Calculated properties

Calculations on double perovskite Ba2LuSbO6 with DFT-r2SCAN yield a C11 of 291 GPa, a C12 of 78.2 GPa and a C44 of 86.8 GPa.